Simulation summary

compound  space group  system  theory  remark  activation energy for migration in three dimensions [eV]  dissolution energy of In at the rate-limiting saddle point (reference: bulk indium) [eV]
Mo3Si  Pm-3n, #223  diffusion of interstitial indium  optB86b-vdW on r2SCAN geometries  not checked against measurements  2.76  10.36